compound, symmetry, functional, shear modulus [GPa], Young's modulus [GPa]
CeMo2Si2C, P4/mmm, DFT (PBEsol), 106, 268
Y2MgSe4, Fd-3m, DFT (r2SCAN), 21, 57